rev-vdW-DF2 run on elementary step cyclo[CCH(O)CH2CH2CHCHCH2CH2]* → cyclo[CCH(O)CH2CH2CCHCH2CH2]* + H* on the Rh(100) surface (remark: this method missed its lab check) finished: activation barrier from the adsorbed reactant = 0.26 eV
ωB97M-V/C-PCM//B3LYP-D4 run on aqueous cleavage of the Si-O bond of Si(CH3)2-O in the ring Si(CH3)2O(SiH2O) (a cluster model of a low-k organosilicate) by F⁻, 3 added explicit waters, c(etchant) = 1 mol/L, along the associative path (remark: this method missed its lab check) finished: Gibbs energy of the first transition state relative to the separated reactants (Si-F forms, 25 °C) = 39.4 kJ/mol, Gibbs energy of the intermediate relative to the separated reactants (adduct, 25 °C) = 2.4 kJ/mol, Gibbs energy of the second transition state relative to the separated reactants (Si-O breaks, 25 °C) = 9.6 kJ/mol, Gibbs energy of the product complex relative to the separated reactants (25 °C) = -60.4 kJ/mol
r2SCAN+rVV10 run on La/H co-substituted polar orthorhombic Hf0.5Zr0.5O2, La at 6.25% of the cation sublattice and H at 3.12% of the anion sublattice, 0 GPa, Hf15Zr15La2O62H2 quasirandom supercell, single configuration finished: mean static permittivity (at fixed strain) = 23.2, static permittivity along the long axis a (at fixed strain) = 20.2, static permittivity along b (at fixed strain) = 24.4, static permittivity along the polar axis c (at fixed strain) = 24.8
LAK + Landauer transport run on Ru on the Si site at the Σ9 (221)[1-10] symmetric tilt GB in CaF₂-type CoSi2, solute coverage 2.36 atoms/nm² (remark: the same calculation in r2SCAN missed its lab check on pure metals' clean boundaries; may not be converged) finished: specific resistance added to the clean boundary's = 0.89 fΩ m², specific resistance = 2.95 fΩ m², mean electron reflection probability = 70.4 %, Landauer conductance per area = 0.2388 ×10¹⁵ S/m²
r2SCAN ΔSCF on r2SCAN+rVV10 geometries run on clean α-Al2O3(0001) slab, C atom (bonded to 3 H and O; one of 4 alike) of intact adsorbed Ti(OMe)4, 0.73 nm⁻² coverage (remark: not checked against measurements) finished: core-level C 1s binding-energy shift (relative to C bonded to 3 H and O in gaseous Ti(OMe)4) = -0.21 eV, initial-state part of the C 1s shift (relative to C bonded to 3 H and O in gaseous Ti(OMe)4) = 0.67 eV, final-state (screening) part of the C 1s shift (relative to C bonded to 3 H and O in gaseous Ti(OMe)4) = -0.88 eV
DD-RSH-CAM run on ferroelectric LiNbO3, barium incorporated on the niobium sublattice (BaNb) finished: highest stable charge = 3 e, lowest stable charge = -3 e
RPBE on r2SCAN+rVV10 geometries run on ferroelectric Pca2_1 HfO2(111) film sandwiched between Ru(0001) electrodes under short-circuit conditions, 6 cation planes thick, hcp Ru strained to fit the film, abrupt single-domain model, polarization counted from cubic fluorite, with 1 O removed for each outermost cation at its top interface (remark: not checked against measurements) finished: difference between the polarities in the two interfaces' mean electron barrier (polarized up minus down) = -0.28 eV, energy difference between the polarities (polarized up minus down) = 0.24 J/m²
optB88-vdW//rev-vdW-DF2 run on surface reaction CH3OH_ads → CH2OH_ads + H_ads on Ru(0001) with 5.9 × 10¹⁴ cm⁻² of preadsorbed CO, supercell area of 1.02 nm² (remark: not checked against measurements) finished: reaction energy (each species adsorbed separately) = 0.13 eV